| formula | symmetry | case | functional | remark | result |
|---|---|---|---|---|---|
| Ta2Al | I4/mcm | (101) surface, 9.9 Å film | WC | doubtful: it includes the strain energy of another functional's geometry | surface energy 2.62 J/m² |
| Mo2SSe2Te | Cm | sheet, 2 layers | GGA-PBEsol | doubtful | ionization energy 5.34 eV |
| Ga5AlP3As3 | P3m1 | Sn substituting for Ga (site 1 of 5), 1 in 15 | PET-OMat-S+D3(BJ) (machine-learned potential) | - | substitution energy 0.99 eV |
| vanadium cobalt nickel silicide V<sub>2</sub>CoNiSi<sub>2</sub> | #166 | neutral Si antisite on the Ni site (Si<sub>Ni</sub>), 24-atom simulation cell, with respect to the elemental phases | GGA-PBEsol | - | formation energy -0.57 eV |